Cu2InGaO4 (P-3m1), [11-20]–[1-100] shear strain: +1.5% by DFT (PBEsol) => calculated bandgap energy 0.46 eV
cubic perovskite KBiO3, 2 GPa by MACE-MPA-0 (machine-learned potential) => GH 53.55 GPa, E_Hill 132.4 GPa, isotropic Poisson ratio (VRH) 0.237, longitudinal sound velocity vl (polycrystalline) 4.962 km/s, transverse acoustic velocity vT in polycrystalline form 2.914 km/s, ΘD (elastic) 385.0 K
Co4GeSi3 (R3) by DFT (PBE) (remark: doubtful: it includes the strain energy of another functional's geometry) => E_f -0.45 eV per atom
Ni2GeSi (P21/m), +1.2% [100] uniaxial strain by DFT (PBEsol) => unit-cell parameter a 5.290 Å, unit-cell parameter b 3.351 Å, lattice constant c 5.655 Å, ρ_calc 7.225 g/cc, average distance from each atom to its closest neighbor 2.296 Å, shortest Ge–neighbor distance in the first coordination shell 2.332 Å